V-Mo compound V2Mo in I4/mmm by DFT-r2SCAN => volume 14 Å³/atom
Pt5Zn in C2/m by DFT-r2SCAN => density of states within about 0.2 eV of the Fermi level 0.897 states/eV per atom
Zn5Ag in P4/mmm by vdW-DF3-opt1 => density of states within about 0.2 eV of the Fermi level 0.312 states/eV per atom
Ta-Nb-Bi compound TaNb2Bi3 in I4_1md by DFT-r2SCAN => energy of formation 0.4 eV/atom
barium tungsten arsenide (BaWAs3) in C2/m by DFT-PBEsol (remark: without LO-TO splitting) => top optical phonon 284 cm-1
W3S8O in Cmmm, at 4 GPa by DFT-PBEsol => volume 25 Å³/atom
Ti-Ir-Rh-Sn compound TiIrRhSn in I-4m2 by DFT-PBEsol => volume 15 Å³/atom
ZrReSeTe3 in P3m1 by r²SCAN+rVV10 => volume 27 Å³/atom